Computed values

formula, symmetry, functional, heat of formation [eV per atom]
tetragonal AgSiBTe₄, "I-4, tetragonal", r²SCAN+rVV10, 0.03
P2O3S2, C2, r²SCAN+rVV10, -1.37